Relaxed structures from a DFT study of interstitial N near the interface of SiO2 on Si3N4

They can include metastable forms and reference structures, such as a clean host or a free molecule. Learned potentials proposed many of the starting structures, and made any amorphous part.

A periodic cell (H11N82O75Si97, charge +1), relaxed in r2SCAN:
265
Lattice="11.3 0 0 0 11.3 0 0.0291 0.0511 25.4063" pbc="T T T"
O 6.298 10.167 0.135
Si 6.862 8.645 0.233
O 8.95 5.934 0.344
N 1.793 6.504 0.347
Si 3.207 9.748 0.298
O 10.486 10.613 0.298
N 10.71 7.885 0.412
N 0.126 4.495 0.726
Si 9.623 2.318 0.756
O 4.982 5.938 0.785
N 4.173 8.381 0.817
N 1.66 9.294 0.867
Si 1.214 2.075 1.122
Si 6.131 4.826 1.064
N 3.766 11.166 1.084
N 8.279 3.142 1.299
O 11.076 3.065 1.303
Si 3.506 3.867 1.294
Si 5.501 10.93 1.278
Si 9.942 6.673 1.357
N 6.263 1.057 1.617
O 2.629 2.546 1.687
N 5.105 3.533 1.701
N 9.267 0.916 1.812
N 6.621 7.985 1.822
N 11.206 5.39 1.889
Si 10.619 11.145 1.853
Si 1.613 6.167 1.969
Si 7.759 1.622 2.082
N 0.672 0.907 2.196
N 2.749 4.972 2.346
N 7.101 5.31 2.428
Si 5.022 8.432 2.373
Si 1.292 9.213 2.56
Si 5.505 2.177 2.721
Si 8.013 3.924 2.83
N 10.97 9.796 2.833
N 5.2 10.071 2.797
Si 7.381 6.95 2.948
N 9.157 7.12 2.872
Si 3.752 11.03 2.884
H 10.251 9.09 2.952
N 1.435 7.543 3.055
N 7.062 2.568 3.417
Si 10.991 4.566 3.506
H 3.692 6.82 3.461
N 2.374 10.186 3.501
N 4.303 1.277 3.629
N 9.491 3.829 3.741
N 4.402 7.499 3.692
N 0.91 3.412 3.756
Si 0.716 1.679 3.859
Si 2.413 4.241 3.859
H 9.729 1.868 4.11
N 10.466 1.266 4.443
N 11.164 5.989 4.544
Si 9.652 6.717 4.51
N 6.838 7.397 4.581
N 2.422 5.668 4.734
Si 1.355 6.919 4.723
N 1.969 1.128 4.908
N 3.451 3.523 5.002
Si 3.536 1.858 5.119
N 8.435 5.551 5.079
Si 1.898 10.698 5.105
H 7.417 2.455 5.218
Si 5.253 7.217 5.166
Si 9.024 4.023 5.475
N 0.329 10.391 5.663
Si 10.283 0.289 5.782
N 9.295 7.758 5.838
Si 7.798 6.842 5.921
N 8.075 2.702 5.966
Si 3.318 4.99 5.975
N 4.88 5.664 6.013
N 1.84 7.693 6.209
N 3.084 10.126 6.227
N 8.921 10.661 6.266
H 10.822 5.053 6.426
H 5.562 10.667 6.396
N 5.072 8.27 6.561
N 4.184 1.521 6.684
N 10.154 4.336 6.675
Si 3.359 8.511 6.803
Si 9.309 9.068 6.896
Si 4.296 11.115 6.966
N 10.745 0.841 7.302
N 2.278 5.162 7.371
Si 5.803 5.257 7.433
N 7.019 6.538 7.392
Si 0.366 10.626 7.378
Si 7.475 2.471 7.561
N 6.07 3.529 7.643
N 7.711 9.138 7.741
Si 1.821 6.784 7.751
Si 7.991 10.88 7.755
N 6.805 0.852 7.913
Si 6.34 8.12 7.866
N 10.769 9.272 7.946
N 1.641 0.196 8.14
Si 4.679 2.539 8.094
N 0.587 3.149 8.255
Si 10.254 3.786 8.262
N 3.166 7.676 8.321
Si 0.538 1.483 8.409
N 8.937 2.696 8.506
Si 1.958 4.052 8.636
N 4.225 10.825 8.689
N 4.907 5.533 8.843
N 3.269 3.077 8.88
N 0.575 6.937 8.943
Si 5.67 0.355 9.239
N 8.89 11.153 9.191
Si 0.238 8.596 9.31
Si 4.3 7.004 9.447
Si 2.601 10.953 9.437
N 5.623 8.133 9.467
Si 9.411 1.452 9.602
N 10.219 4.842 9.606
H 5.269 4.969 9.605
N 5.104 1.847 9.707
N 1.696 9.535 9.868
N 11.097 1.262 9.969
N 1.707 4.818 10.167
H 9.375 4.806 10.16
Si 0.244 5.727 10.219
N 6.479 10.63 10.291
Si 3.574 2.286 10.424
N 2.421 0.981 10.666
Si 8.061 11.163 10.685
N 10.9 8.679 10.896
Si 5.868 9.129 10.852
N 8.44 1.567 10.989
N 3.86 6.487 11.034
H 8.793 7.042 11.051
Si 0.653 0.854 11.381
Si 2.927 5.012 11.359
Si 1.175 9.205 11.473
N 3.679 3.471 11.71
N 11.164 6.245 11.847
Si 9.968 7.536 11.78
O 7.043 8.732 11.935
N 4.462 9.177 11.906
N 8.711 10.742 12.238
Si 3.764 7.636 12.32
N 0.952 10.671 12.28
N 2.034 8.003 12.402
Si 9.086 1.158 12.503
N 10.787 1.592 12.596
O 2.229 5.404 12.784
O 5.62 4.745 12.922
Si 1.15 6.605 12.945
Si 7.436 9.932 13.011
N 6.09 11.063 13.03
Si 4.547 3.54 13.254
N 9.619 8.162 13.334
Si 4.607 10.252 13.314
H 10.194 8.975 13.535
O 3.262 11.142 13.522
O 5.427 2.245 13.586
O 8.055 1.621 13.693
N 4.658 7.052 13.751
Si 1.703 10.748 13.81
Si 6.016 5.963 13.914
O 7.465 6.753 13.9
Si 6.514 1.141 13.965
Si 0.128 1.894 14.132
O 1.236 3.061 14.151
O 0.834 6.874 14.523
Si 8.417 7.944 14.534
O 0.901 0.557 14.635
O 3.624 3.75 14.615
O 1.533 9.419 14.679
N 7.567 9.442 14.659
N 4.84 9.548 14.894
O 10.286 2.238 15.2
Si 4.517 7.918 15.245
O 6.194 5.158 15.323
Si 2.264 3.288 15.401
O 6.383 0.528 15.477
Si 1.533 8.014 15.464
Si 6.276 10.188 15.637
O 3.052 7.615 15.84
O 9.121 7.774 15.975
O 2.435 1.874 16.234
O 5.643 7.405 16.324
O 1.525 4.36 16.424
Si 6.333 5.971 16.712
Si 10.248 2.015 16.796
O 10.505 5.789 16.821
O 0.813 8.238 16.884
O 8.746 1.577 17.127
Si 9.306 6.785 17.238
O 6.136 9.956 17.246
O 0.081 0.967 17.251
O 7.828 6.095 17.334
Si 1.688 0.905 17.36
Si 0.225 4.67 17.389
O 1.97 10.582 17.47
O 10.598 3.37 17.575
O 5.465 5.142 17.754
Si 1.213 9.266 18.088
O 4.669 2.81 18.407
Si 7.969 1.797 18.516
O 7.272 3.259 18.585
Si 5.819 10.782 18.61
O 6.834 0.706 18.684
O 2.244 1.586 18.727
Si 5.799 3.922 18.743
O 9.674 7.504 18.662
O 11.086 9.718 18.721
O 4.366 0.176 18.765
O 0.647 5.125 18.87
Si 3.806 1.652 19.144
O 2.092 8.421 19.189
Si 9.977 8.852 19.528
O 9.059 1.495 19.668
O 8.557 9.582 19.764
O 6.021 9.853 19.93
O 5.747 4.632 20.191
O 3.824 6.562 20.203
Si 0.734 4.998 20.474
Si 2.499 7.482 20.464
O 3.881 2.096 20.699
O 1.811 3.819 20.753
Si 7.363 9.862 20.837
O 1.302 6.463 20.925
O 10.609 8.761 21.039
Si 4.825 5.615 21.079
Si 8.963 1.006 21.204
O 10.614 4.594 21.222
O 7.664 0.044 21.475
Si 3.111 3.245 21.529
O 10.238 0.091 21.6
O 2.882 8.466 21.713
O 8.935 2.431 21.988
O 3.984 4.544 21.971
O 5.763 6.553 21.986
O 7.253 8.743 22.01
Si 10.833 9.98 22.108
Si 9.998 3.598 22.382
O 1.11 10.282 22.369
O 2.628 2.488 22.863
O 11.254 2.755 22.933
Si 6.787 7.434 22.855
Si 2.183 9.219 22.944
O 8.078 6.53 23.259
O 10.113 9.477 23.472
Si 1.351 3.054 23.639
O 9.284 4.351 23.639
O 1.462 4.723 23.631
O 1.266 8.158 23.781
O 3.665 6.583 24.001
O 3.21 9.839 24.057
Si 8.304 5.387 24.389
N 6.103 7.808 24.39
Si 2.52 5.541 24.547
H 9.832 2.001 24.769
O 1.299 2.083 24.95
O 6.904 4.783 24.996
Si 4.696 7.191 25.125
Si 9.947 9.292 25.054
O 3.316 4.261 25.16
Si 1.068 8.017 25.369
O 8.44 8.901 25.368

A periodic cell (H11N82O75Si97, charge -1), relaxed in r2SCAN:
265
Lattice="11.3 0 0 0 11.3 0 0.0291 0.0511 25.4063" pbc="T T T"
Si 9.606 2.881 0.144
O 6.288 10.118 0.149
N 1.739 6.463 0.329
Si 6.845 8.597 0.264
Si 3.2 9.745 0.308
N 10.68 7.885 0.443
O 10.301 10.634 0.398
O 8.855 5.99 0.521
O 11.121 3.202 0.713
N 4.161 8.382 0.828
N 1.642 9.285 0.839
O 4.886 5.958 0.889
Si 0.974 2.058 0.989
N 3.767 11.158 1.074
Si 5.982 4.823 1.225
Si 3.367 3.769 1.34
Si 5.516 10.946 1.273
N 8.448 2.939 1.369
N 6.235 1.102 1.539
Si 9.962 6.68 1.479
O 2.416 2.489 1.628
N 4.973 3.523 1.804
N 6.609 7.945 1.855
N 11.154 5.565 2.031
Si 1.486 6.141 1.958
Si 10.372 11.114 1.991
Si 7.819 1.455 2.114
N 0.368 1.026 2.194
N 2.638 4.94 2.33
Si 5.022 8.443 2.387
N 8.863 0.269 2.463
N 7.068 5.242 2.503
Si 1.284 9.209 2.547
Si 5.518 2.154 2.709
Si 8.028 3.826 2.794
N 5.199 10.084 2.795
N 11.002 9.766 2.865
Si 3.746 11.043 2.866
Si 7.37 6.903 2.993
N 9.114 7.127 2.975
N 1.487 7.557 3.064
H 10.292 9.092 3.119
N 7.052 2.528 3.399
Si 10.936 4.656 3.47
H 3.566 6.977 3.494
N 2.354 10.226 3.473
N 4.277 1.276 3.626
N 9.459 3.902 3.745
N 4.387 7.52 3.709
H 9.636 1.204 3.825
Si 0.582 1.753 3.825
N 0.829 3.472 3.769
Si 2.336 4.266 3.864
N 10.377 1.371 4.533
Si 9.632 6.722 4.601
N 6.802 7.359 4.623
N 2.409 5.699 4.737
N 11.15 6.03 4.673
Si 1.327 6.945 4.718
N 1.887 1.172 4.87
N 3.388 3.536 5.003
Si 3.47 1.87 5.08
Si 1.847 10.743 5.062
H 7.388 2.443 5.196
N 8.444 5.547 5.214
Si 5.215 7.217 5.178
Si 9.02 3.98 5.449
N 0.305 10.396 5.689
Si 10.26 0.32 5.802
N 9.234 7.785 5.907
N 8.016 2.708 5.972
Si 3.281 4.995 5.965
N 4.837 5.675 6.049
Si 7.76 6.836 5.974
N 1.829 7.716 6.221
N 3.044 10.16 6.209
H 10.904 4.886 6.335
N 8.903 10.685 6.308
H 5.535 10.693 6.394
N 10.208 4.207 6.627
N 5.036 8.291 6.575
N 4.135 1.541 6.672
Si 3.322 8.544 6.796
Si 9.269 9.092 6.934
Si 4.259 11.139 6.941
N 10.73 0.85 7.336
N 2.244 5.174 7.38
N 6.965 6.563 7.448
Si 0.35 10.635 7.384
Si 5.76 5.275 7.457
Si 7.441 2.493 7.555
N 6.034 3.548 7.673
Si 1.801 6.802 7.741
N 7.665 9.175 7.788
Si 7.959 10.907 7.761
N 6.771 0.871 7.927
Si 6.295 8.151 7.874
N 10.744 9.298 7.988
Si 4.647 2.544 8.074
N 1.621 0.199 8.168
Si 10.242 3.777 8.237
N 0.576 3.145 8.316
N 3.137 7.7 8.332
Si 0.52 1.482 8.435
N 8.901 2.716 8.527
Si 1.941 4.065 8.639
N 4.205 10.834 8.681
N 3.248 3.087 8.884
N 4.86 5.544 8.872
N 0.57 6.958 8.965
Si 5.643 0.365 9.233
N 8.85 11.183 9.21
Si 0.233 8.612 9.323
Si 2.596 10.959 9.442
Si 4.262 7.024 9.452
N 5.579 8.157 9.489
Si 9.385 1.475 9.618
N 10.211 4.85 9.583
H 5.229 4.985 9.633
N 5.077 1.851 9.706
N 1.697 9.544 9.897
N 11.073 1.259 10.003
H 9.324 4.911 10.062
N 1.694 4.827 10.182
Si 0.23 5.735 10.21
N 6.437 10.657 10.325
Si 3.559 2.296 10.412
N 2.412 0.989 10.687
Si 8.026 11.185 10.694
N 10.903 8.693 10.92
Si 5.839 9.145 10.862
N 8.423 1.581 11.026
N 3.843 6.501 11.053
H 8.789 7.064 11.062
Si 0.652 0.851 11.394
Si 2.916 5.022 11.361
Si 1.178 9.208 11.491
N 3.699 3.49 11.696
Si 9.973 7.547 11.787
N 11.151 6.245 11.854
O 7.012 8.728 11.949
N 4.443 9.187 11.945
N 8.69 10.733 12.239
Si 3.757 7.638 12.338
N 0.964 10.671 12.311
N 2.027 8 12.427
Si 9.082 1.139 12.519
N 10.772 1.56 12.633
O 2.218 5.397 12.799
O 5.675 4.754 12.899
Si 1.14 6.6 12.95
Si 7.426 9.921 13.017
N 6.085 11.053 13.069
Si 4.601 3.541 13.202
N 9.632 8.174 13.345
Si 4.599 10.25 13.35
H 10.181 9.011 13.515
O 5.487 2.253 13.555
O 3.262 11.152 13.585
O 8.085 1.582 13.749
N 4.678 7.043 13.761
Si 1.701 10.736 13.841
Si 6.044 5.964 13.911
O 7.492 6.757 13.92
Si 6.531 1.129 13.989
O 1.331 2.934 14.045
Si 0.138 1.855 14.15
O 0.833 6.865 14.535
O 3.687 3.732 14.569
Si 8.441 7.953 14.551
O 0.856 0.498 14.692
O 1.568 9.397 14.702
N 7.577 9.44 14.671
N 4.847 9.533 14.928
O 10.379 2.311 15.268
Si 2.321 3.241 15.304
O 6.223 5.146 15.316
Si 4.537 7.896 15.26
O 6.38 0.525 15.507
Si 1.554 7.99 15.475
Si 6.29 10.177 15.655
O 3.071 7.576 15.846
O 9.152 7.781 15.992
O 2.47 1.863 16.206
O 1.557 4.367 16.221
O 5.663 7.379 16.339
Si 6.372 5.949 16.711
O 10.532 5.76 16.776
Si 10.352 2.059 16.866
O 0.85 8.219 16.904
O 8.858 1.633 17.231
Si 9.354 6.767 17.236
Si 1.75 0.888 17.348
O 0.141 0.958 17.292
Si 0.352 4.705 17.276
O 7.872 6.079 17.322
O 6.187 9.921 17.262
O 2.015 10.563 17.451
O 10.791 3.394 17.639
O 5.523 5.108 17.758
Si 1.273 9.251 18.1
O 4.742 2.757 18.364
Si 8.033 1.78 18.605
O 7.313 3.23 18.634
O 1.02 5.248 18.629
Si 5.904 10.725 18.649
O 6.931 0.641 18.694
O 2.336 1.55 18.707
O 9.76 7.455 18.66
O 4.456 0.132 18.805
Si 5.838 3.887 18.753
O 11.154 9.671 18.769
Si 3.89 1.617 19.14
O 2.212 8.444 19.174
Si 10.045 8.788 19.572
O 9.055 1.499 19.812
O 8.602 9.479 19.785
O 6.087 9.755 19.943
O 5.743 4.579 20.198
Si 0.928 5.055 20.231
O 3.906 6.562 20.211
O 10.653 4.575 20.493
Si 2.6 7.509 20.462
O 1.927 3.849 20.609
O 3.967 2.101 20.677
O 1.381 6.485 20.848
Si 7.415 9.713 20.885
Si 4.857 5.577 21.109
O 10.652 8.702 21.086
Si 8.945 0.909 21.318
Si 3.14 3.232 21.489
O 7.676 11.196 21.524
O 10.255 11.318 21.616
O 2.943 8.464 21.727
O 10.037 4.812 21.802
O 3.992 4.519 21.988
O 5.808 6.47 22.02
O 7.335 8.572 22.035
O 8.818 2.252 22.21
Si 10.873 9.93 22.164
O 1.154 10.252 22.347
O 2.583 2.43 22.746
Si 9.82 3.43 22.724
O 11.242 2.681 22.857
Si 6.831 7.298 22.947
Si 2.212 9.195 22.968
O 8.052 6.299 23.371
O 10.178 9.48 23.539
Si 1.335 2.908 23.632
O 1.428 4.589 23.71
O 1.277 8.133 23.77
O 3.649 6.515 24.023
O 3.237 9.823 24.058
N 9.267 4.011 24.225
N 6.083 7.729 24.426
Si 8.23 5.294 24.644
Si 2.493 5.476 24.581
O 1.387 1.82 24.842
H 9.65 1.579 24.975
Si 9.902 9.293 25.124
O 3.305 4.212 25.197
O 6.796 4.733 25.192
Si 4.651 7.156 25.17
O 8.392 8.811 25.246
Si 1.033 7.995 25.366

A periodic cell (H11N82O75Si97, charge -3), relaxed in r2SCAN:
265
Lattice="11.3 0 0 0 11.3 0 0.0291 0.0511 25.4063" pbc="T T T"
Si 9.564 2.894 0.185
O 6.282 10.127 0.178
Si 6.828 8.598 0.28
Si 3.185 9.755 0.32
N 1.747 6.482 0.356
O 10.283 10.619 0.405
N 10.678 7.876 0.466
O 8.836 5.962 0.61
N 4.149 8.399 0.847
Si 0.903 2.108 0.948
O 11.042 3.258 0.855
O 4.853 5.986 0.929
N 1.627 9.294 0.852
N 3.753 11.167 1.089
Si 5.952 4.845 1.248
Si 3.34 3.768 1.308
Si 5.501 10.95 1.293
N 8.394 2.936 1.417
Si 9.956 6.681 1.506
N 6.215 1.104 1.572
O 2.378 2.489 1.555
N 4.941 3.527 1.807
N 6.594 7.954 1.883
Si 1.485 6.148 1.972
Si 10.357 11.12 1.984
Si 7.797 1.458 2.148
N 11.157 5.589 2.068
N 0.359 1.028 2.171
N 2.623 4.928 2.334
Si 5.005 8.45 2.4
N 8.85 0.274 2.486
N 7.024 5.247 2.553
Si 1.265 9.213 2.553
Si 5.49 2.167 2.721
Si 7.989 3.828 2.822
N 5.177 10.089 2.818
N 10.987 9.777 2.877
Si 3.725 11.049 2.871
Si 7.359 6.908 3.009
N 9.104 7.131 3.008
N 1.482 7.566 3.086
H 10.275 9.103 3.128
N 7.011 2.531 3.446
Si 10.926 4.646 3.472
H 3.559 6.977 3.514
N 2.338 10.229 3.481
N 4.245 1.284 3.63
N 4.376 7.526 3.73
H 9.628 1.172 3.817
Si 0.571 1.743 3.803
N 0.82 3.464 3.78
N 9.441 3.907 3.76
Si 2.326 4.261 3.865
N 10.371 1.358 4.526
Si 9.625 6.713 4.621
N 6.797 7.363 4.648
N 2.401 5.696 4.741
N 11.142 6.022 4.699
Si 1.316 6.943 4.726
N 1.868 1.169 4.878
N 3.375 3.533 5.014
Si 3.449 1.867 5.083
Si 1.835 10.741 5.066
H 7.386 2.445 5.2
N 8.437 5.542 5.248
Si 5.209 7.218 5.19
Si 9.017 3.975 5.462
N 0.297 10.387 5.698
Si 10.258 0.318 5.803
N 9.23 7.778 5.93
N 8.018 2.699 5.982
Si 3.271 4.992 5.968
Si 7.753 6.836 5.992
N 4.827 5.674 6.058
N 1.822 7.71 6.232
N 3.035 10.153 6.213
H 10.907 4.871 6.341
N 8.9 10.681 6.314
H 5.528 10.691 6.387
N 10.212 4.191 6.636
N 5.028 8.291 6.589
N 4.126 1.534 6.672
Si 3.313 8.539 6.806
Si 9.264 9.09 6.944
Si 4.252 11.132 6.939
N 10.725 0.848 7.34
N 2.233 5.167 7.383
Si 0.343 10.631 7.389
Si 5.752 5.269 7.463
N 6.955 6.56 7.464
Si 7.44 2.486 7.56
N 6.03 3.542 7.674
Si 1.794 6.795 7.749
N 7.656 9.172 7.792
Si 7.953 10.903 7.766
N 6.765 0.865 7.927
Si 6.285 8.148 7.885
N 10.737 9.296 7.997
Si 4.642 2.535 8.072
N 1.617 0.194 8.167
Si 10.24 3.768 8.247
N 0.573 3.136 8.33
N 3.133 7.687 8.34
Si 0.516 1.473 8.446
N 8.898 2.709 8.538
Si 1.937 4.059 8.645
N 4.201 10.826 8.677
N 3.244 3.081 8.878
N 4.853 5.533 8.876
N 0.561 6.953 8.967
Si 5.637 0.355 9.232
N 8.842 11.176 9.214
Si 0.233 8.609 9.329
Si 2.591 10.956 9.444
Si 4.259 7.013 9.462
N 5.574 8.148 9.495
Si 9.383 1.463 9.629
N 10.21 4.845 9.59
H 5.21 4.966 9.637
N 5.072 1.843 9.7
N 1.698 9.537 9.889
N 11.071 1.242 10.011
H 9.328 4.899 10.077
N 1.694 4.826 10.182
Si 0.23 5.732 10.22
N 6.432 10.647 10.32
Si 3.555 2.291 10.411
N 2.41 0.983 10.68
Si 8.018 11.176 10.701
N 10.909 8.69 10.923
Si 5.838 9.135 10.871
N 8.42 1.571 11.032
H 8.802 7.061 11.042
N 3.851 6.483 11.057
Si 0.645 0.836 11.414
Si 2.914 5.012 11.368
Si 1.192 9.195 11.492
N 3.702 3.484 11.68
Si 9.975 7.543 11.786
N 11.151 6.241 11.858
O 7.022 8.713 11.937
N 4.447 9.17 11.945
N 8.69 10.717 12.234
Si 3.768 7.618 12.347
N 0.994 10.655 12.31
N 2.036 7.977 12.402
Si 9.084 1.12 12.527
N 10.769 1.522 12.64
O 2.211 5.387 12.797
O 5.682 4.729 12.895
Si 1.142 6.596 12.963
Si 7.439 9.893 13.024
N 6.098 11.027 13.058
Si 4.595 3.523 13.203
N 9.612 8.171 13.329
Si 4.611 10.231 13.355
O 5.485 2.225 13.515
H 10.194 8.978 13.534
O 3.289 11.154 13.568
O 8.078 1.571 13.739
N 4.693 7.023 13.755
Si 1.735 10.719 13.849
Si 6.052 5.933 13.918
O 7.496 6.734 13.903
Si 6.527 1.11 13.975
O 1.333 2.875 13.99
Si 0.138 1.819 14.171
O 3.673 3.715 14.531
O 0.832 6.905 14.526
Si 8.446 7.921 14.561
O 0.861 0.452 14.688
O 1.657 9.366 14.685
N 7.582 9.417 14.675
N 4.859 9.508 14.92
O 10.346 2.204 15.275
Si 2.263 3.308 15.288
O 6.233 5.117 15.318
Si 4.566 7.867 15.267
O 6.38 0.511 15.489
Si 1.593 7.974 15.501
Si 6.292 10.164 15.662
O 3.107 7.535 15.846
O 1.496 4.466 16.048
O 9.188 7.74 15.965
O 2.431 1.91 16.188
O 5.727 7.361 16.31
Si 6.434 5.924 16.716
O 10.657 5.785 16.752
Si 10.456 2.063 16.902
O 0.914 8.262 16.924
Si 9.445 6.722 17.224
O 0.15 0.843 17.273
Si 1.761 0.91 17.325
O 7.948 6.032 17.27
O 6.164 9.934 17.258
O 8.979 1.746 17.413
O 2.098 10.593 17.398
O 11.162 3.312 17.527
Si 0.504 4.821 17.489
O 5.582 5.131 17.788
Si 1.377 9.302 18.105
O 1.942 5.323 18.255
O 4.741 2.774 18.366
O 9.765 7.533 18.591
O 7.029 0.609 18.669
O 2.349 1.536 18.696
Si 8.078 1.82 18.743
O 7.295 3.226 18.679
Si 5.945 10.745 18.663
Si 5.838 3.894 18.785
O 11.273 9.656 18.845
O 4.518 0.178 18.879
O 11.089 5.103 19.138
O 2.438 8.593 19.128
Si 3.887 1.651 19.159
Si 10.102 8.773 19.576
Si 1.245 5.246 19.748
O 8.656 9.467 19.811
O 6.117 9.696 19.892
O 8.948 1.548 20.055
O 5.689 4.546 20.235
O 4.118 6.719 20.253
Si 2.772 7.625 20.406
O 1.844 3.936 20.503
O 1.557 6.585 20.636
O 3.893 2.17 20.686
Si 7.422 9.628 20.866
O 10.677 8.636 21.104
Si 4.876 5.58 21.152
Si 3.005 3.318 21.424
Si 8.851 0.821 21.504
O 9.011 4.396 21.557
O 7.601 11.066 21.588
O 10.195 11.221 21.629
O 2.995 8.54 21.735
O 3.864 4.596 21.958
O 7.307 8.467 21.99
O 5.845 6.312 22.178
Si 10.856 9.87 22.172
O 1.127 10.241 22.378
O 8.698 1.914 22.643
Si 9.453 3.422 22.649
O 2.38 2.532 22.663
O 11.041 2.897 22.737
Si 6.855 7.25 22.987
Si 2.216 9.209 22.971
Si 1.111 3.029 23.517
O 8.118 6.393 23.514
O 10.173 9.409 23.559
O 1.346 4.683 23.738
O 1.302 8.129 23.784
O 3.631 6.547 24.038
O 3.223 9.85 24.079
N 9.201 3.978 24.303
N 6.065 7.748 24.445
Si 2.468 5.5 24.571
Si 8.235 5.286 24.69
O 1.194 1.953 24.767
H 9.682 1.566 25.104
Si 9.89 9.272 25.137
O 3.301 4.247 25.179
O 6.762 4.784 25.229
Si 4.638 7.168 25.182
O 8.383 8.812 25.312
Si 1.029 7.996 25.374
